## fluorine substituting for oxygen in amorphous gallium zinc oxide with Ga:Zn = 1:5, at an O site originally bonded to Zn at 1.90 Å, Zn at 1.95 Å, Zn at 1.99 Å, Zn at 2.06 Å, Fermi level at the conduction band minimum, against ½F2 and ½O2
HISS results
remark: a learned potential made the glass; not checked against measurements; one site in one model
formation energy in charge state +1: 0.14 eV

## near-interfacial V_O in an amorphous HfO₂/InGaZnO₄ bilayer, both layers amorphous, 0.7 Å into the amorphous InGaZnO4 from interface 1, at a site bonded to 1 Hf + 1 In + 1 Zn, Fermi level at the VBM of amorphous InGaZnO4, against O2 molecules
DFT (r2SCAN) results
remark: one site in one model; a nearby site is lower; a lower state of another sort isn't counted; not checked against measurements
defect formation energy in charge state +1: 2.78 eV